Crystal & Symmetry & Case & Method & Work function [eV] \\
\hline
N5 Ti2 V1 Zr2(110) slab & No. 107 & film thickness 8.7 Å & HSE06 & 2.3 \\
Nb1 Pd1 Si1(010) slab & No. 62 & film thickness 9.4 Å & r2SCAN+D3(BJ)-ATM & 4.4 \\
Yb5Si3 & P63/mcm & (10-11) surface, 11.9 Å film & r2SCAN & 2.7 \\
L12 Pt3In(111) slab & - & film thickness 9.2 Å & PBEsol+SOC & 5.0 \\
AsP & - & Ge substituting for As in a sheet, 1 in 24 & GAM & 5.0 \\
MgAg3ZnGa & P21/m & (100) surface, 14.8 Å film & r2SCAN+SOC & 4.1 \\
Al1 Co1 Ir2(11-20) slab & No. 156 & film thickness 8.1 Å & PBEsol & 4.7 \\
Au1 In2 Yb1(001) slab & No. 63 & film thickness 7.5 Å & HSE06 & 4.0 \\
Hf4 N4 V1(100) slab & No. 87 & film thickness 13.8 Å & PBEsol & 2.7 \\
Bi5 Ge1 Pt3(10-10) slab & No. 157 & film thickness 5.7 Å & PBEsol & 4.1 \\
Ca1 Ga4 V2(101) slab & No. 139 & film thickness 4.0 Å & PBEsol & 4.6 \\
Zr2IrPtSi2 & Pmn21 & (100) surface, 7.8 Å film & optB88-vdW & 4.6 \\
Ru4Rh3 & P63/m & (0001) surface, 8.5 Å film & LDA & 5.3 \\
Ba1 Cu1 Zn2(11-20) slab & No. 166 & film thickness 8.5 Å & PBEsol & 3.0 \\
NiSeS & R-3m & sheet, 2 layers & r2SCAN+rVV10 & 5.2 \\
NiSn3 & P63/m & (0001) surface, 5.9 Å film & PBEsol & 4.4 \\